[DFT-PBEsol] β-Si3N4(0001) with 6.0 NH2/nm² and 6.0 NH/nm², band of the bend of NH bonded to Mo and N (the lower in wavenumber of 2 such; one mode per cell) at the reacting site after the step N-MoF5* + N2H4 → N-MoF4(NHNH2)* + HF (earlier: MoF6 binds at N-H and loses F as HF; one surface proton had also moved), 1.5 nm² cell (remark: not checked against measurements; the product may have lower forms; less sure, as it couples to atoms that were held): infrared intensity (per cell, field normal to the surface) = 1.7 km/mol
[ωB97M-V//PBE0-D3(BJ)] gas-phase reaction W(OiPr)6 + NH3 → W(NH2)(OiPr)5 + iPrOH (remark: not checked against measurements; the barrier from the reactants' complex may be much higher): activation enthalpy at 298 K (one step, from separated reactants) = 117.2 kJ/mol, Gibbs energy of activation at 298 K and 1 bar (one step, from separated reactants) = 166 kJ/mol, Gibbs energy of activation at 500 K and 1 bar (one step, from separated reactants) = 199 kJ/mol, Gibbs energy of activation at 700 K and 1 bar (one step, from separated reactants) = 231 kJ/mol
[RPBE//rev-vdW-DF2] CH3C(C)CC(CH2)CH2 adsorbed on Ru(10-15) (remark: the same calculation in rev-vdW-DF2 missed its lab check): formation energy (against CH4(g) and H2(g)) = 7.88 eV
[harmonic transition-state theory on optB88-vdW//rev-vdW-DF2] cyclo[CH2CH2CH2CH2CH]_ads → cyclo[CH2CH2CH2CHCH]_ads + H_ads at the Al/Co-terminated CoAl(110) surface (remark: the same calculation in rev-vdW-DF2 missed its lab check on barriers): log10 of the forward rate constant in s⁻¹ (200 °C) = 13.0, log10 of the forward rate constant in s⁻¹ (300 °C) = 13.0, log10 of the forward rate constant in s⁻¹ (400 °C) = 13.1, log10 of the backward rate constant in s⁻¹ (300 °C, per site at unit coverages) = 4.7